{"compound": "SrGeSe3", "space_group": "C2/m", "method": "r²SCAN+rVV10 and r²SCAN", "effective longitudinal optical phonon frequency [meV]": 20}
{"compound": "M'-terbium tantalate", "method": "DFT (r2SCAN)", "effective longitudinal optical phonon frequency [meV]": 71}
{"compound": "Ca2Sb2O2Se3", "space_group": "C2/m", "method": "DFT (r2SCAN)", "effective longitudinal optical phonon frequency [meV]": 23}
{"compound": "Y4AgBiS8", "space_group": "R3m", "method": "r²SCAN+rVV10 and r²SCAN", "effective longitudinal optical phonon frequency [meV]": 35}
{"compound": "irarsite (IrAsS)", "space_group": "P213", "method": "DFT (r2SCAN)", "effective longitudinal optical phonon frequency [meV]": 34}
{"compound": "2H-zinc sulfide", "method": "DFT (r2SCAN)", "effective longitudinal optical phonon frequency [meV]": 42}
{"compound": "alpha-Ce(SO4)2·4H2O", "method": "r²SCAN+rVV10 and r²SCAN", "effective longitudinal optical phonon frequency [meV]": 60}
{"compound": "Cs2P2S6", "space_group": "Immm", "method": "r²SCAN+rVV10 and r²SCAN", "effective longitudinal optical phonon frequency [meV]": 22}